Calculated properties

the reaction Rh(CH2CHCH2)(CO)2* → Rh(CH2CHCH2)(CO)* + CO* on Si-terminated MnP-type RhSi(011) (axes b < a < c) precovered with 7.6 Cl per nm², 1.58 nm² cell by RPBE//rev-vdW-DF2 (remark: the layer rearranges into a higher form than its reference, and a lower one may exist; the clean surface's value is doubtful; the top lies below the separated reactants or products) -> change in transition-state energy from the clean surface, with both energies relative to the gas 2.59 eV
H at the Σ5 (310)[001] symmetric tilt grain boundary in fcc Al, one solute atom per 1.01 nm² by PBEsol (remark: only its sign in r2SCAN was checked against measurements) -> solute-induced change in the work of separation per solute atom in the Rice-Wang model, lowest-energy site on either fracture surface (negative = embrittling) -0.40 eV
HfZrO$_{4}$ (space group No. 7), W$_{\mathrm{Hf}}$–F$_{\mathrm{O}}$ complex, polar orthorhombic phase, Hf and Zr in alternate (001) planes, charge +1, spin 1, on the O site with 2 Hf and 1 Zr at a mean 2.11 Å, about C1 symmetry, nucleus: Zr with 7 O at 2.03 to 2.29 Å, 3.38 Å from the atom with the most spin by r2SCAN on HSE06 geometries -> atomic spin population (Voronoi partitioning) 0.007 electrons
oxidation of the Si–Ge bond in the SiGe cluster model SiF$_{3}$-Ge(GeH$_{3}$)$_{3}$ by HO$_{2}$⁻ in water, 3 additional explicit waters, etchant concentration 1 mol L⁻¹, via a stepwise oxidation mechanism, not the lowest route located by r2SCAN-D4/SMD//B3LYP-D4 (remark: this method missed its lab check; rough, as a constrained structure stands in for a saddle; ωB97M-V's barriers for Ge and SiGe are far above those from measured etch rates) -> overall free-energy barrier ΔG‡ (25 °C, largest climb from the reactants or any earlier minimum) 37.7 kJ mol⁻¹
reaction [MoO$_{4}$]²⁻ + C$_{7}$H$_{6}$O$_{3}$ ⇌ [MoO$_{3}$(C$_{7}$H$_{4}$O$_{3}$)(H$_{2}$O)]²⁻ in aqueous solution, ligand, in any protonation state: salicylate by ωB97M-V/SMD//B3LYP-D4 with 12 explicit outer waters (remark: not checked against measurements, and ωB97M-V/SMD's mean absolute error on binding constants is 2.5 log units) -> base-10 logarithm of the equilibrium constant at 25 °C 3.0, standard-state reaction Gibbs free energy (25 °C) -17.2 kJ mol⁻¹
In-Ga-Zn oxide (amorphous, 2:1:3 metal atomic ratio), In atom (bonded to 5 O at 2.06 to 2.37 Å), pristine, quenched model 3 by LAK on r2SCAN geometries (remark: such values missed their lab check, which had only other elements; a learned potential made the glass) -> QCC C_Q for In-115 193 MHz
gaseous AlCl2(OH), name: dichloro(hydroxo)aluminium by G0W0@ωB97X-D3(BJ)//ωB97X-D3(BJ) (remark: not checked against measurements) -> binding energy of occupied level 2 counted down from the HOMO, degenerate levels counted once 12.4 eV, binding energy of occupied level 3 counted down from the HOMO, degenerate levels counted once 12.6 eV, binding energy of occupied level 4 counted down from the HOMO, degenerate levels counted once 12.7 eV, binding energy of occupied level 5 counted down from the HOMO, degenerate levels counted once 13.3 eV, binding energy of occupied level 6 counted down from the HOMO, degenerate levels counted once 13.3 eV, binding energy of occupied level 7 counted down from the HOMO, degenerate levels counted once 14.0 eV
a bilayer of WSiGeN4 (N-Si-N-W-N-Ge-N from the bottom) on MoSi2N4 in AbBcBbA CaAbAaC stacking, sites lettered from the bottom, anions in capitals, strained to a common lattice by rev-vdW-DF2 (remark: not checked against measurements) -> computed energy gap 1.20 eV
a 3-atom Ti cluster on Mo(110), with half a layer of O in threefold hollows (2×1), lowest form found, including any reaction with the surface by RPBE (remark: the same calculation in r2SCAN+rVV10 missed its lab check; it reacts with the surface, and a lower structure may well be missing) -> E$_{b}$ = [n E$_{adatom}$/slab − E$_{cluster}$/slab − (n − 1) E$_{slab}$]/n 0.93 eV, formation energy per atom relative to the bulk metal -1.13 eV, per-atom atomization energy of the supported cluster, to free atoms and the bare surface 5.94 eV
α-Ga$_{2}$O$_{3}$, point defect Re$_{\mathrm{Ga}}$, atoms exchanged with reservoirs of the pure elements by r2SCAN with HSE06 band edges (remark: not checked against measurements) -> defect formation enthalpy with the Fermi energy at midgap 1.89 eV, stable charge state q at midgap E$_{F}$ 1 e
rhombohedral perovskite LaAlO$_{3}$, point defect V$_{\mathrm{O}}$, overall spin moment 1 μB when the defect charge is +1, 0 μB when it is 0 by r2SCAN (remark: this method missed its lab check) -> (+/0) donor level above the valence band 3.18 eV, (+/0) donor level below the conduction band 1.21 eV
reaction CoCp(CO)2* → Co(CO)2* + (Cp)* on Si-terminated CoSi2(111) precovered with 5.4 CH3 per nm², lateral cell area: 1.49 nm² by optB88-vdW//rev-vdW-DF2 (remark: the same calculation in rev-vdW-DF2 missed its lab check on clean surfaces' barriers; the surface itself rearranges; DFT didn't follow the whole path; the clean surface's value is doubtful) -> change in transition-state energy from the clean surface, with both energies relative to the gas -0.53 eV